Computed values

We ran DFT (PBEsol) on the zirconium oxide ZrO2 (P42/nmc) (-0.8% strain applied along the [100] axis) and found that its strain-induced change in total energy is 0.584 meV per atom and its uniaxial stress (+ tensile, − compressive) is -1.918 GPa.